{"formula": "Si:B (Fd-3m, [B] = 9.2×10²⁰ cm⁻³, 1.85% of Si sites)", "case": "neutral dopants on a regular lattice, r2SCAN cell of the dopant-free crystal, SOC off", "xc": "TASK on r2SCAN geometries", "remark": "not checked against measurements", "band velocity relative to the undoped band's (corrected for the array's band folding, at the Fermi surface)": 1, "spectral weight kept by the unfolded band (at the Fermi surface) [%]": 99, "share of the band on B (at the Fermi surface) [%]": 2.6, "share of the band on the replaced atom before doping (at the Fermi surface) [%]": 1.9}
{"formula": "Ia-3 phase of In2O3 with aluminum incorporated at 1.56% of its indium sites (4.8×10²⁰ dopants per cm³)", "case": "uncharged dopants in a regular array, each next to 6 oxygen atoms, r2SCAN lattice as before doping, point symmetry -3 at the dopant, SOC ignored", "xc": "r2SCAN", "remark": "not checked against measurements; another form is close in energy, and other methods may prefer it", "band velocity relative to the undoped band's (corrected for the array's band folding, conduction band, at the level that one electron per dopant would reach)": 0.99, "spectral weight kept by the unfolded band (conduction band, at the level that one electron per dopant would reach) [%]": 99, "share of the band on Al (conduction band, at the level that one electron per dopant would reach) [%]": 0.2, "share of the band on the replaced atom before doping (conduction band, at the level that one electron per dopant would reach) [%]": 0.9}
{"formula": "heavily doped InGaZnO4 (R3m) in which 3.1×10²¹ zirconium atoms per cm³ replace 25% of the indium atoms", "case": "crystal with separate Ga and Zn layers, neutral dopants in a periodic supercell, undoped r2SCAN lattice parameters, without SOC", "xc": "HSE06 on r2SCAN geometries", "remark": "not checked against measurements", "band velocity relative to the undoped band's (corrected for the array's band folding, at the Fermi surface)": 0.95, "spectral weight kept by the unfolded band (at the Fermi surface) [%]": 87, "share of the band on Zr (at the Fermi surface) [%]": 5.5, "share of the band on the replaced atom before doping (at the Fermi surface) [%]": 5.7}
{"formula": "SiGe (F-43m) with Pb replacing 3.12% of the Si atoms (7.3×10²⁰ cm⁻³)", "case": "ordered alloy, periodic dopants in charge state q = 0, undoped lattice parameters from r2SCAN, w/o SOC", "xc": "r2SCAN", "remark": "not checked against measurements", "band velocity relative to the undoped band's (corrected for the array's band folding, conduction band, at the level that one electron per dopant would reach)": 1, "spectral weight kept by the unfolded band (conduction band, at the level that one electron per dopant would reach) [%]": 93, "share of the band on Pb (conduction band, at the level that one electron per dopant would reach) [%]": 2.0, "share of the band on the replaced atom before doping (conduction band, at the level that one electron per dopant would reach) [%]": 1.5}
{"formula": "2H-phase MoSe2 (P63/mmc) with 12.5% substitution of Ta for Mo (dopant density 2.0×10²¹ cm⁻³)", "case": "bulk layered material, ordered neutral dopants, lattice constants fixed at pristine r2SCAN+rVV10 values, SOC neglected", "xc": "r2SCAN on r2SCAN+rVV10 geometries", "remark": "not checked against measurements", "band velocity relative to the undoped band's (corrected for the array's band folding, at the Fermi surface)": 1.01, "spectral weight kept by the unfolded band (at the Fermi surface) [%]": 86, "share of the band on Ta (at the Fermi surface) [%]": 6.8, "share of the band on the replaced atom before doping (at the Fermi surface) [%]": 9.3}
{"formula": "InP (F-43m) with Be replacing 3.7% of the In atoms (7.3×10²⁰ cm⁻³)", "case": "periodic impurity array (q = 0), undoped r2SCAN+rVV10 latt. params., w/o SOC", "xc": "HSE06 on r2SCAN geometries", "remark": "not checked against measurements", "band velocity relative to the undoped band's (corrected for the array's band folding, at the Fermi surface)": 0.99, "spectral weight kept by the unfolded band (at the Fermi surface) [%]": 98, "share of the band on Be (at the Fermi surface) [%]": 0.5, "share of the band on the replaced atom before doping (at the Fermi surface) [%]": 1.0}
{"formula": "As-doped 2H-MoSe2 (P63/mmc) with 1.56% of Se sites substituted (5.0×10²⁰ cm⁻³)", "case": "bulk layered material, ordered neutral dopants, lattice constants fixed at pristine r2SCAN+rVV10 values, SOC neglected", "xc": "LAK on r2SCAN+rVV10 geometries", "remark": "not checked against measurements", "band velocity relative to the undoped band's (corrected for the array's band folding, at the Fermi surface)": 0.93, "spectral weight kept by the unfolded band (at the Fermi surface) [%]": 77, "share of the band on As (at the Fermi surface) [%]": 4.5, "share of the band on the replaced atom before doping (at the Fermi surface) [%]": 0.5}
{"formula": "As-doped 2H-WSe2 (P63/mmc) with 1% of Se sites substituted (3.2×10²⁰ cm⁻³)", "case": "bulk layered material, ordered neutral dopants, lattice constants fixed at pristine r2SCAN+rVV10 values, SOC neglected", "xc": "r2SCAN on r2SCAN+rVV10 geometries", "remark": "not checked against measurements", "band velocity relative to the undoped band's (corrected for the array's band folding, at the Fermi surface)": 0.95, "spectral weight kept by the unfolded band (at the Fermi surface) [%]": 82, "share of the band on As (at the Fermi surface) [%]": 3.3, "share of the band on the replaced atom before doping (at the Fermi surface) [%]": 0.3}
{"formula": "InGaZnO4 (R3m) with Si on 25% of the In sites (3.1×10²¹ cm⁻³)", "case": "crystal with Ga and Zn in separate layers, periodic array of neutral dopants, at the undoped r2SCAN lattice, no spin-orbit coupling", "xc": "LAK on r2SCAN geometries", "remark": "not checked against measurements", "band velocity relative to the undoped band's (corrected for the array's band folding, at the Fermi surface)": 0.92, "spectral weight kept by the unfolded band (at the Fermi surface) [%]": 86, "share of the band on Si (at the Fermi surface) [%]": 2.0, "share of the band on the replaced atom before doping (at the Fermi surface) [%]": 5.9}
{"formula": "P-doped Ge (Fd-3m, 3.12 at.% substitutional P, 1.4×10²¹ cm⁻³)", "case": "periodically repeated neutral dopants, lattice constants fixed at the undoped r2SCAN values, no SOC, L-point conduction band edge", "xc": "TASK on r2SCAN geometries", "remark": "not checked against measurements", "band velocity relative to the undoped band's (corrected for the array's band folding, at the Fermi surface)": 0.98, "spectral weight kept by the unfolded band (at the Fermi surface) [%]": 85, "share of the band on P (at the Fermi surface) [%]": 8.9, "share of the band on the replaced atom before doping (at the Fermi surface) [%]": 3.1}
{"formula": "InAs (F-43m) with Ge replacing 3.12% of the As atoms (5.6×10²⁰ cm⁻³)", "case": "periodic impurity array (q = 0), undoped r2SCAN+rVV10 latt. params., w/o SOC", "xc": "HSE06 on r2SCAN geometries", "remark": "not checked against measurements", "band velocity relative to the undoped band's (corrected for the array's band folding, at the Fermi surface)": 1.02, "spectral weight kept by the unfolded band (at the Fermi surface) [%]": 85, "share of the band on Ge (at the Fermi surface) [%]": 8.2, "share of the band on the replaced atom before doping (at the Fermi surface) [%]": 2.3}
{"formula": "As-substituted 4H-SiC (P63mc, 2.08% of C atoms replaced, dopant density 1.0×10²¹ cm⁻³)", "case": "uncharged dopants in a regular array, each on a hexagonal site next to 4 silicon atoms, r2SCAN lattice as before doping, 3m symmetry at the dopant, SOC ignored", "xc": "HSE06 on r2SCAN geometries", "remark": "not checked against measurements; another form is close in energy, and other methods may prefer it", "band velocity relative to the undoped band's (corrected for the array's band folding, at the Fermi surface)": 0.98, "spectral weight kept by the unfolded band (at the Fermi surface) [%]": 96, "share of the band on As (at the Fermi surface) [%]": 2.3, "share of the band on the replaced atom before doping (at the Fermi surface) [%]": 0.4}